Simulation summary

r2SCAN+rVV10 run on trigonal intermetallic Li₇MgBi(0001) (P3m1, no. 156) finished: surface energy γ = 0.58 J m-2
r2SCAN meta-GGA run on monoclinic Al1 Ca2 O7 P1 Zn1(101) (P2₁, no. 4) finished: surface energy γ = 0.87 J m-2
r2SCAN meta-GGA run on tetragonal intermetallic SrCu₉Al₄(100) (I4/mcm, no. 140) finished: surface energy γ = 1.52 J m-2
r2SCAN meta-GGA run on monoclinic Ge4 Lu7 O20 Tl1(110) (Pc, no. 7) finished: surface energy γ = 1.10 J m-2
r2SCAN meta-GGA run on MgIrO4 (P21/c), (10-1) surface finished: surface energy γ = 1.33 J m-2
r2SCAN meta-GGA run on NaSr3SiS3 (P-1), (1-10) surface finished: surface energy γ = 0.39 J m-2
r2SCAN meta-GGA run on Ta3Be2Si (Fd-3m), (100) surface finished: surface energy γ = 2.43 J m-2
r2SCAN+rVV10 run on tetragonal ZrNbTe₈ (zirconium niobium telluride) (P4/mcc, no. 124), (210)-oriented surface (remark: perhaps lowered by a distortion) finished: surface energy γ = 0.40 J m-2
r2SCAN meta-GGA run on tetragonal MgCd₂BeS₄ (magnesium cadmium beryllium sulfide) (I-4, no. 82), (102)-oriented surface finished: surface energy γ = 0.54 J m-2
r2SCAN meta-GGA run on WOs3Ir3 (P63/m), (11-20) surface finished: surface energy γ = 3.71 J m-2
r2SCAN meta-GGA run on orthorhombic B1 Be2 Li1 O4(110) (Pmn2₁, no. 31) finished: surface energy γ = 1.17 J m-2
r2SCAN+rVV10 run on orthorhombic Ba3 F48 P8 Sn1(001) (Amm2, no. 38) finished: surface energy γ = 0.11 J m-2
r2SCAN+rVV10 run on BaYAuTe3 (Cmcm), (010) surface finished: surface energy γ = 0.55 J m-2
r2SCAN meta-GGA run on orthorhombic LaIr₂InN (lanthanum iridium indium nitride) (Cmcm, no. 63), (170)-oriented surface finished: surface energy γ = 1.19 J m-2
r2SCAN meta-GGA run on tetragonal intermetallic Mn₃Os₂Ir₄(105) (I4/mmm, no. 139) finished: surface energy γ = 2.75 J m-2
r2SCAN+rVV10 run on cubic intermetallic PtPbBi(111) (F-43m, no. 216) finished: surface energy γ = 0.65 J m-2
r2SCAN meta-GGA run on SrCoAl4 (Cmcm), (130) surface, no spin (remark: perhaps lowered by a distortion) finished: surface energy γ = 1.00 J m-2
r2SCAN meta-GGA run on orthorhombic intermetallic Cu₂₄Al₇Sn(100) (Imm2, no. 44) finished: surface energy γ = 1.43 J m-2
r2SCAN meta-GGA run on α-Al₄SiC₄(0001) (remark: may be polar) finished: surface energy γ = 0.92 J m-2
r2SCAN meta-GGA run on orthorhombic BaCdSe₂ (barium cadmium selenide) (Pnma, no. 62), (001)-oriented surface finished: surface energy γ = 0.44 J m-2
r2SCAN meta-GGA run on triclinic Al1 Co1 Ge1 O5(-214) (P-1, no. 2), non-spin-polarized finished: surface energy γ = 1.80 J m-2
r2SCAN+rVV10 run on orthorhombic La2 Pb1 Sb2 Te3(010) (Cmcm, no. 63) finished: surface energy γ = 0.26 J m-2
r2SCAN meta-GGA run on CrW2N3 (Cmcm), (116) surface finished: surface energy γ = 2.17 J m-2
r2SCAN meta-GGA run on monoclinic PdIrO₄ (palladium iridium oxide) (P2/m, no. 10), (10-1)-oriented surface finished: surface energy γ = 0.96 J m-2
DFT (PBEsol) run on monoclinic Nb₆O (niobium oxide) (C2/m, no. 12), (001)-oriented surface finished: surface energy γ = 2.17 J m-2
r2SCAN meta-GGA run on orthorhombic NbV₃C₂ (niobium vanadium carbide) (Imma, no. 74), (110)-oriented surface finished: surface energy γ = 2.66 J m-2
r2SCAN meta-GGA run on cubic intermetallic Y₂PdPb₆(210) (Fm-3m, no. 225) finished: surface energy γ = 0.13 J m-2
r2SCAN meta-GGA run on cubic intermetallic ZrIr₂Zn(210) (Fm-3m, no. 225) finished: surface energy γ = 2.35 J m-2
r2SCAN meta-GGA run on TlV3S6 (Cm), (001) surface finished: surface energy γ = 0.12 J m-2
r2SCAN+rVV10 run on monoclinic As4 S4(201) (C2/c, no. 15) finished: surface energy γ = 0.19 J m-2
r2SCAN meta-GGA run on triclinic TaMo₂Te₄ (tantalum molybdenum telluride) (P-1, no. 2), (100)-oriented surface finished: surface energy γ = 0.25 J m-2
r2SCAN meta-GGA run on tetragonal In₂GaAlAs₄ (indium gallium aluminum arsenide) (I-4, no. 82), (100)-oriented surface finished: surface energy γ = 0.91 J m-2